{"compound": "(2×1) Si(100) with one chlorine atom chemisorbed on each atom of the surface dimers", "system": "etch step (*Si)2(*SiCl)Si• + FNO(g) → (*Si)2(*SiCl)SiF + NO(g) (the dangling bond taking F from FNO), 1.18 nm² surface cell", "method": "HSE06-D3(BJ)//r2SCAN+rVV10 with a CCSD(T) cluster correction", "remark": "this method missed its lab check on barriers; its electronic state is in doubt; no saddle was found; semilocal DFT tends to lower or remove radicals' barriers", "overall reaction barrier, taken as the greatest climb from any state to a later one on the energy profile including desorption [eV]": 0.07}
{"compound": "neutral loss of NH2 on electron ionization of gaseous Co(NH2)2 (products: Co(NH2)⁺ + NH2 + 2 e⁻)", "method": "B2GP-PLYP-D3(BJ)//ωB97X-D3(BJ)", "remark": "not checked against measurements", "thermochemical reaction threshold ΔE(0 K) [eV]": 10.87}
{"compound": "gaseous MoCl4(OiPr)⁻", "system": "triplet, anion of: tetrachloro(isopropoxo)molybdenum", "method": "ωB97X-D3(BJ)", "ZPE [eV]": 2.828}
{"compound": "4H-SiC", "system": "C_i–O_i pair, 4H polytype, charge +1, spin 1/2, about Cs symmetry, nucleus: Si with 3 C at 1.72 to 1.79 Å and 1 O at 1.74 Å, 1.72 Å from the atom with the most spin", "method": "DD-PBE0 on HSE06 geometries", "remark": "the isotropic part lacks core polarization", "isotropic hyperfine constant a(²⁹Si) [MHz]": 31.5, "anisotropic ²⁹Si hyperfine constant b (A∥ = a + 2b) [MHz]": 1.00}
{"compound": "single Ru atom adsorbed on a suspended 2H-WSe2 monolayer", "method": "HSE", "remark": "the same atoms are lower as another defect; such sites, shapes and spins missed their lab check", "elevation of the ruthenium atom above the sheet's outer plane of atoms with charge 0 [Å]": 1.24, "Bader charge of the Ru atom in charge state 0 [e]": 0.15, "total magnetic moment (spin only) in charge state -1 [μB]": 1, "shortest Ru–Se bond length, charge state -1 [Å]": 2.30, "elevation of the ruthenium atom above the sheet's outer plane of atoms with charge -1 [Å]": 1.15, "Bader charge of the Ru atom in charge state -1 [e]": -0.03}
{"compound": "a-InZnO (In:Zn = 1:1)", "system": "Zn atom (bonded to 4 O; 3.36 Å from the defect) at an O vacancy (charge 0; the missing O was bonded to 1 In and 3 Zn; nearest metals Zn at 1.5 Å, Zn at 1.7 Å, Zn at 1.7 Å, Zn at 2.7 Å and In at 3.0 Å)", "method": "r²SCAN", "remark": "such values missed their lab check; a learned potential made the glass; it may ionize in a larger cell; includes a lasting rearrangement of the glass; the sign means little, as η is near 1", "⁶⁷Zn C_Q [MHz]": -17.5, "asymmetry parameter η of the electric field gradient tensor": 0.97}
{"compound": "self-trapped holes (a peroxide at charge +2) in amorphous In-Ga-Zn oxide (In:Ga:Zn = 4:1:1)", "system": "on atoms within a few Å of an O site at the top of the valence band, originally bonded to In at 2.05 Å, In at 2.11 Å, In at 2.15 Å", "method": "DD-PBE0", "remark": "a learned potential made the glass; not checked against measurements, and a related check on crystals missed; one site in one model", "transition level (0/+2) below E_c [eV]": 1.66, "transition level (0/+2) above E_v [eV]": 1.39}
{"compound": "AlCo", "space_group": "Pm-3m", "system": "C trapped at a vacancy of Co", "method": "RPBE on rescaled r2SCAN geometries", "remark": "not checked against measurements; run without spin, though r2SCAN would give the crystal moments", "base-10 logarithm of the number of vacancies per host atom needed to bind half of the carbon atoms at 100 °C": -4.8, "base-10 logarithm of the number of vacancies per host atom needed to bind half of the carbon atoms at 400 °C": -3.1, "base-10 logarithm of the number of vacancies per host atom needed to bind half of the carbon atoms at 800 °C": -2.3}
{"compound": "vapor-phase TaCl2(NH2) splitting into neutral TaCl2 and NH2 fragments", "method": "r2SCAN-D4//ωB97X-D3(BJ)", "remark": "not checked against measurements; a ground state's spin is unsure", "bond dissociation energy D_0 [eV]": 4.39}
{"compound": "perovskite-phase SrTiO3 with 1 nitrogen and 1 fluorine co-substituted for oxygen in every 4 formula units", "system": "most stable of the arrangements considered, mechanically free, symmetry Pm, pseudocubic a, b, c from shortest to longest", "method": "PBEsol on r2SCAN+rVV10 geometries", "remark": "this method missed its lab check; functionals give different space groups", "clamped-ion permittivity ε_∞,a": 6.07, "ion-clamped dielectric constant along b": 6.06, "high-frequency relative permittivity parallel to the c axis": 6.08}
{"compound": "amorphous TiO2 with 4.1 OH per nm²", "system": "reaction O-H* + Ru(EtCp)2 → O-Ru(EtCp)* + EtCpH (Ru(EtCp)2 = bis(ethylcyclopentadienyl)ruthenium) at a full inhibitor layer of (dimethylamino)trimethylsilane (bound by SiMe3(NMe2) + H* → SiC3H9* + C2H7N; 3.4 per nm²), less one molecule per cell,, 1.46 nm² cell, gas at 10 Pa", "method": "transition-state theory on rev-vdW-DF2//r2SCAN+rVV10", "remark": "not checked against measurements; one patch of a glass that a learned potential made; with estimated vibrations", "log10(net TOF / s⁻¹) at 150 °C, without competing reactions": -16.4, "log10(net TOF / s⁻¹) at 250 °C, without competing reactions": -13.6, "log10(net TOF / s⁻¹) at 350 °C, without competing reactions": -11.7}
{"compound": "F-terminated bixbyite In2O3(111) (fluorinated, 3.4 bridging F nm⁻²) with an additional 2.3 HF nm⁻² adsorbed", "system": "removal of one surface atom as InF3(g), 1.78 nm² surface cell", "method": "HSE06//r2SCAN+rVV10", "remark": "not checked against measurements; a rebuilt layer, which a real surface needn't reach; an upper bound", "energy of removal at the most favourable site found, using surface ligands where any are needed [eV]": 3.71}
{"compound": "F-covered Al(111) at a coverage of 14.5 F atoms/nm², starting from the clean surface", "system": "0.83 nm² surface cell", "method": "r2SCAN+rVV10", "remark": "a rebuilt layer, which a real surface needn't reach", "average Bader charge, before surface modification, on surface Al atoms that receive 1 added F [e]": 0.01, "mean net atomic charge (Bader) after modification, surface Al with 1 added F neighbours [e]": 0.42, "average initial length of the Al–Al back bonds left unbroken by the modification, for surface Al atoms that bond to 1 added F [Å]": 2.836, "mean Al–Al back-bond length after modification, intact back bonds of surface Al bonded to 1 added F [Å]": 2.818}
{"compound": "SiClN(CH3)2* dissociation into N(CH3)2* and SiCl* on the Co/Si-terminated CoSi(100) surface", "method": "optB88-vdW//rev-vdW-DF2", "remark": "the same calculation in rev-vdW-DF2 missed its lab check", "barrier height from the adsorbed reactant to the transition state [eV]": 0.81}
{"compound": "substrate-free ZrO2 film with a thickness of 8 cation layers, cut parallel to the (011) plane of the polar Pca21 crystal", "system": "clean slab at +1.5% equibiaxial strain, polar axis along [001], surfaces named for the initial (as-cut) polarization direction", "method": "one-shot HSE06 on r2SCAN+rVV10 orbitals and geometries", "remark": "not checked against measurements; the film left that phase as it relaxed, and what it became depends on the search", "(E_slab − N·E_bulk)/(2A), with E_bulk at the same strain as the slab [J/m²]": 1.182, "E − E_bulk(monoclinic P21/c, unstrained) [meV per cation]": 440.1}
{"compound": "gas-phase dissociative electron attachment e⁻ + Si(iBu)F2 → Si(iBu)F⁻ + F", "method": "r2SCAN-D4//ωB97X-D3(BJ)", "remark": "not checked against measurements", "thermochemical reaction threshold ΔE(0 K) [eV]": 4.77}
{"compound": "the aqueous cleavage of the Ga-O bond of Ga(OH)2(H2O)-OGa(OH)2(H2O) (a cluster model of Ga2O3) by HO2⁻ (keeping its O-O bond)", "system": "3 further explicit waters, etchant at 1 mol/L, an alternative to the lowest path found, a path on which the metal first binds the new group", "method": "LC-ωPBE-D3(BJ)/SMD//B3LYP-D4", "remark": "this method missed its lab check; the metal has fewer neighbors than in many solids, so may react far more easily than its film; the metal may hold too few waters; ωB97M-V's barriers on metals are below measured ones; forms with a further bridge, which can be much lower, were left out", "largest free energy barrier at 25 °C measured from the reactants or any preceding minimum [kJ/mol]": 48.4}
{"compound": "MgO", "space_group": "Fm-3m", "system": "Re on Mg's site", "method": "HSE", "remark": "spin-orbit coupling matters here, and is left out; less sure for a partly filled d or f shell; the carriers may be the host's own; a charge may not be stable; the host's gap may be too narrow", "transition level (+3/+4) above E_v [eV]": 0.32, "transition level (+3/+4) below E_c [eV]": 6.22}
{"compound": "SiH3OCH(CH2N(CH3)2)(CH3) adsorbed on Si-terminated NiSi2(111)", "method": "detailed balance with unit sticking on r2SCAN+rVV10//rev-vdW-DF2", "remark": "the same calculation in rev-vdW-DF2 missed its lab check on binding energies; some starts fell apart, so it may be short-lived", "log10(k_des/s⁻¹) at 200 °C": 8.4, "log10(k_des/s⁻¹) at 300 °C": 10.0, "log10(k_des/s⁻¹) at 400 °C": 11.1}
{"compound": "one F atom replacing one O atom in a-InGaZnO4 at a reduced density of 5.53 g/cm³", "system": "where the removed O had bonds to Zn (2.07 and 2.17 Å) and In (2.09 and 2.15 Å)", "method": "HISS", "remark": "a learned potential made the glass; not checked against measurements; one site in one model", "energy change on filling the oxygen vacancy from ½F2 (charge 0 before and +1 after, Fermi level at the conduction band edge, negative if favourable) [eV]": -4.25, "energy change on filling the oxygen vacancy from ½F2 (charge +2 before and +1 after, Fermi level at the conduction band edge, negative if favourable) [eV]": -5.27}
{"compound": "zinc-blende AlSb", "system": "Fe_i", "method": "HSE", "d_min(Fe–Al), q = +1 [Å]": 2.69, "d_min(Fe–Al), q = 0 [Å]": 2.63}
{"compound": "reaction cyclo[C(CH2CH3)CH2CHCHCHCH]* → PhEt* + H* on Ru(10-15)", "system": "PhEt: ethylbenzene", "method": "harmonic transition-state theory on optB88-vdW//rev-vdW-DF2", "remark": "the same calculation in rev-vdW-DF2 missed its lab check on barriers", "log10 k_fwd (s⁻¹) at 200 °C": 8.7, "log10 k_fwd (s⁻¹) at 300 °C": 9.5, "log10 k_fwd (s⁻¹) at 400 °C": 10.0, "log₁₀(k_−1/s⁻¹), reverse step, per site with θ = 1 for each reacting adsorbate, T = 300 °C": 3.4}
{"compound": "gas-phase reaction Ti(nPr)Cl3 → TiHCl3 + propene", "method": "PBE0-D3(BJ)", "magnitude of the imaginary frequency at the transition state [1/cm]": 108, "breaking C-H bond length in the transition state [Å]": 1.962, "breaking Ti-C bond length in the transition state [Å]": 2.483, "d(Ti-H) of the forming bond in the transition state [Å]": 1.665}
{"compound": "gaseous Mo(EtCp)H2⁺", "system": "triplet, rearranged, cation of: (ethylcyclopentadienyl)dihydridomolybdenum", "method": "ωB97X-D3(BJ)", "minimum Mo-C distance [Å]": 2.229, "minimum Mo-H distance [Å]": 1.794}
{"compound": "hafnon (HfSiO4)", "system": "Ru_i", "method": "DD-RSH-CAM", "remark": "a lower state may be missing; less sure for a partly filled d or f shell; a charge may not be stable; an unsure finite-size correction; the carriers may be the host's own; this method missed its lab check", "transition level (+4/+5) above E_v [eV]": 0.20, "transition level (+4/+5) below E_c [eV]": 8.66}
{"compound": "bare Ge(100), with buckled dimers (p(2×2))", "system": "surface Ge atom (bonded to 3 Ge, and to Cl of the adsorbate; 0.5 Å below the adsorbate-free surface's top heavy atom) beside reacted SiH2Cl2 (split into ClH2Si (on Ge) and Cl (on Ge)), coverage 0.78 per nm²", "method": "r2SCAN on r2SCAN+rVV10 geometries", "remark": "other products may be lower", "Bader charge on Ge in the ground state [e]": 0.43, "net Bader charge of the core-ionized germanium atom, core-hole charge included [e]": 0.18}
{"compound": "gas-phase ion-pair formation e⁻ + CuCp(PMe3) → Cu(PMe3)⁺ + Cp⁻ + e⁻", "method": "r2SCAN-D4//ωB97X-D3(BJ)", "remark": "not checked against measurements", "thermochemical reaction threshold ΔE(0 K) [eV]": 7.31}
{"compound": "non-crystalline In–Ga–Zn oxide with [In]:[Ga]:[Zn] = 1:3:6", "system": "O atom (bonded to 2 In and 2 Zn; 3.20 Å from the defect) at interstitial H (charge -1; as a hydroxyl; nearest metals Zn at 2.4 Å, Ga at 2.4 Å, Zn at 2.6 Å, Ga at 2.9 Å and Zn at 3.2 Å)", "method": "r²SCAN", "remark": "such values missed their lab check; a learned potential made the glass; it may ionize in a larger cell; metals trap two of the electrons, and in HSE06 such forms are almost never as stable as charge +1", "¹⁷O quadrupole coupling constant (C_Q) [MHz]": 2.61, "asymmetry parameter η of the electric field gradient tensor": 0.83}
{"compound": "the gas-phase dissociation RuOCl4 → RuCl4 + O", "method": "r2SCAN-D4//ωB97X-D3(BJ)", "remark": "not checked against measurements; a ground state's spin is unsure", "bond dissociation energy D_0 [eV]": 3.64}
{"compound": "one Cs atom on substrate-free monolayer 1H-WS2 with one vacant W site", "system": "at the site where it adsorbs", "method": "r2SCAN+rVV10", "net Bader charge of Cs [e]": 0.90, "Cs magnetic moment (Hirshfeld) [μB]": 0.00, "net spin moment [μB]": 1, "minimum Cs–S distance [Å]": 3.35}
{"compound": "CO/Mo(111)", "system": "surface cell area 1.2 nm²", "method": "optB88-vdW//rev-vdW-DF2", "remark": "lies above a mixture of thinner and denser layers in rev-vdW-DF2", "average adsorption energy per adsorbate at a coverage of 17.5 nm⁻² (negative if bound) [eV]": -1.05}
{"compound": "rutile TiO2 with 2 Zn_Ti and 2 V_O per 8-f.u. cell", "system": "lowest-energy configuration in the search, zero-stress geometry, symmetry P1, a ≤ b along the parent rutile axes", "method": "GGA-PBEsol", "remark": "not checked against measurements; the rutile cell is probably only metastable", "cell parameter a [Å]": 4.597, "cell length b [Å]": 4.651, "c lattice parameter [Å]": 3.008, "V per formula unit [Å³]": 32.15, "greatest deviation of any interaxial angle from 90° [degrees]": 1.2}